formula	space group	case	observed	method	remark	result
Co3Pt2Mn	C2/m	-	-	DFT-PBEsol	doubtful	D(E) averaged from about 0.2 eV below to about 0.2 eV above E_F 1.548 states/eV per atom; electron spin polarization in an energy window around E_F -22.89 %
MnInAl2	I4/mmm	-	-	HSE12s	-	D(E) averaged from about 0.2 eV below to about 0.2 eV above E_F 0.369 states/eV per atom; electron spin polarization in an energy window around E_F -14.01 %; maximum local spin moment 4.521 Bohr magnetons
GaNiZr	P-62m	-	-	MN15-L	-	D(E) averaged from about 0.2 eV below to about 0.2 eV above E_F 0.417 states/eV per atom
Al2Cu2AgNi3	Pmmm	lattice parameters set to Pt3AgCu2Al2 values	-	DFT-r2SCAN	-	D(E) averaged from about 0.2 eV below to about 0.2 eV above E_F 0.469 states/eV per atom; Voigt–Reuss–Hill shear modulus 37.10 GPa; VRH Young's modulus 95.48 GPa; ν_H 0.287; polycrystalline longitudinal elastic wave velocity v_l 4.252 km/s; transverse wave speed c_T in a polycrystalline solid 2.324 km/s
Ir3CeB	Pm-3m	-	-	DFT-r2SCAN	-	D(E) averaged from about 0.2 eV below to about 0.2 eV above E_F 1.125 states/eV per atom; electron spin polarization in an energy window around E_F 74.35 %; maximum local spin moment 0.410 Bohr magnetons
Mo2W3Ta2	R-3m	biaxially strained by -2% in the (0001) plane	-	r2SCAN+SOC	-	D(E) averaged from about 0.2 eV below to about 0.2 eV above E_F 0.332 states/eV per atom
calcium nickel nitride	P4/mmm	+1.6% uniaxial deformation along [001]	-	mTASK	-	D(E) averaged from about 0.2 eV below to about 0.2 eV above E_F 0.467 states/eV per atom; mean carrier speed at the Fermi energy 4.982 10⁵ m/s
NiV2TiSi2	R-3m	-	-	rev-vdW-DF2	doubtful: the average over energy may be far from the value at the Fermi level itself, and can even change the other way	D(E) averaged from about 0.2 eV below to about 0.2 eV above E_F 1.087 states/eV per atom
Sn4AuNi2	R-3m	biaxially strained by +2.4% in the (11-20) plane	-	DFT-PBEsol	-	D(E) averaged from about 0.2 eV below to about 0.2 eV above E_F 0.400 states/eV per atom; total energy per atom referenced to zero strain 10.82 meV atom⁻¹; mean in-plane stress σ_∥ (positive = tensile) 3.473 GPa
Al2CuCo	I4/mmm	uniaxially strained by +2% along [110], zero transverse strain	-	WC	-	D(E) averaged from about 0.2 eV below to about 0.2 eV above E_F 0.490 states/eV per atom
W3TaC2N2	Cm	+0.8% uniaxial deformation along [001]	-	DFT-PBEsol	-	D(E) averaged from about 0.2 eV below to about 0.2 eV above E_F 0.224 states/eV per atom; total energy per atom referenced to zero strain 1.286 meV atom⁻¹; longitudinal stress in uniaxial tension (+) or compression (−) 5.015 GPa
Ru7Rh	Fm-3m	-	-	WC	-	D(E) averaged from about 0.2 eV below to about 0.2 eV above E_F 0.997 states/eV per atom
Zr2Ti2MoC4	Cm	-4.5% biaxial strain in the (001) plane, other dimensions held	-	DFT-PBEsol	-	D(E) averaged from about 0.2 eV below to about 0.2 eV above E_F 0.427 states/eV per atom; total energy per atom referenced to zero strain 94.46 meV atom⁻¹; mean in-plane stress σ_∥ (positive = tensile) -30.37 GPa
PdPt5Ta4	P4/mmm	+4.5% uniaxial deformation along [100]	-	PBEsol+SOC	-	D(E) averaged from about 0.2 eV below to about 0.2 eV above E_F 0.755 states/eV per atom; longitudinal stress in uniaxial tension (+) or compression (−) 10.38 GPa
Rh5Al3	Cmmm	+2% biaxial strain in the (010) plane	-	DFT-PBEsol	-	D(E) averaged from about 0.2 eV below to about 0.2 eV above E_F 0.691 states/eV per atom; total energy per atom referenced to zero strain 10.93 meV atom⁻¹; mean in-plane stress σ_∥ (positive = tensile) 6.145 GPa
Ga4Ti3	Immm	-	-	DFT-PBEsol	-	D(E) averaged from about 0.2 eV below to about 0.2 eV above E_F 0.514 states/eV per atom
α-iron sesquioxide	-	[11-20]–[0001] shear strain: +1.12%	unstrained Fe2O3 (α, corundum, R-3c): ordered moment 5 μB (for Fe)	MS-B86bl	-	D(E) averaged from about 0.2 eV below to about 0.2 eV above E_F 0.270 states/eV per atom; electron spin polarization in an energy window around E_F -32.36 %; maximum local spin moment 4.169 Bohr magnetons
SbBPAs	R3m	-	-	DFT-HSE06	-	D(E) averaged from about 0.2 eV below to about 0.2 eV above E_F 0.189 states/eV per atom; mean carrier speed at the Fermi energy 15.45 10⁵ m/s
Al5Ir4	P-1	lattice parameters set to Ag4Al5 values	-	DFT-PBEsol	-	D(E) averaged from about 0.2 eV below to about 0.2 eV above E_F 0.718 states/eV per atom
Al2Au2Ni2TiZr	P3m1	-	-	MS-PBEl	-	D(E) averaged from about 0.2 eV below to about 0.2 eV above E_F 0.499 states/eV per atom
CoFe6Si	P4/mmm	biaxially strained by +0.5% in the (110) plane	-	DFT-r2SCAN	-	D(E) averaged from about 0.2 eV below to about 0.2 eV above E_F 0.652 states/eV per atom; electron spin polarization in an energy window around E_F -46.82 %; maximum local spin moment 2.558 Bohr magnetons
NiCu2Ir	I4/mmm	-	-	DFT-PBEsol	-	D(E) averaged from about 0.2 eV below to about 0.2 eV above E_F 1.558 states/eV per atom; mean carrier speed at the Fermi energy 1.831 10⁵ m/s; electron spin polarization in an energy window around E_F -33.99 %; maximum local spin moment 0.376 Bohr magnetons
CoNi2Ga	P4/mmm	-1% biaxial strain in the (001) plane	-	LDA (VWN)	-	D(E) averaged from about 0.2 eV below to about 0.2 eV above E_F 1.204 states/eV per atom; mean carrier speed at the Fermi energy 1.948 10⁵ m/s; electron spin polarization in an energy window around E_F -66.33 %; maximum local spin moment 1.195 Bohr magnetons
PtNbS2Se2	Pm	at 1 GPa	-	HSE06+D3(BJ)	-	D(E) averaged from about 0.2 eV below to about 0.2 eV above E_F 0.320 states/eV per atom
GaBa5	P4/mmm	-	-	HSEsol	-	D(E) averaged from about 0.2 eV below to about 0.2 eV above E_F 1.018 states/eV per atom
Nb5Se4	I4/m	+0.75% uniaxial deformation along [100]	-	DFT-r2SCAN	-	D(E) averaged from about 0.2 eV below to about 0.2 eV above E_F 0.510 states/eV per atom; total energy per atom referenced to zero strain 0.244 meV atom⁻¹; longitudinal stress in uniaxial tension (+) or compression (−) 0.596 GPa
RhV	Cmmm	-	-	DFT (LDA)	-	D(E) averaged from about 0.2 eV below to about 0.2 eV above E_F 0.815 states/eV per atom; mean carrier speed at the Fermi energy 2.639 10⁵ m/s
PtMo	Pmma	-	-	DFT-r2SCAN	-	D(E) averaged from about 0.2 eV below to about 0.2 eV above E_F 0.660 states/eV per atom; mean carrier speed at the Fermi energy 4.002 10⁵ m/s
RuMn7	I4/mmm	-	-	DFT-r2SCAN	not the ground state; doubtful	D(E) averaged from about 0.2 eV below to about 0.2 eV above E_F 1.378 states/eV per atom
NiVSi	P-62m	-	-	SOGGA	not the ground state	D(E) averaged from about 0.2 eV below to about 0.2 eV above E_F 0.953 states/eV per atom; electron spin polarization in an energy window around E_F 16.44 %; maximum local spin moment 0.397 Bohr magnetons; energy relative to the Pnma phase 38.39 meV atom⁻¹
BiAuEu	P6_3/mmc	-	-	DFT-PBEsol	doubtful: the average over energy may be far from the value at the Fermi level itself, and can even change the other way	D(E) averaged from about 0.2 eV below to about 0.2 eV above E_F 1.496 states/eV per atom; electron spin polarization in an energy window around E_F 92.55 %
MgHf4Co5	P4/mmm	-	-	LAK	-	D(E) averaged from about 0.2 eV below to about 0.2 eV above E_F 1.007 states/eV per atom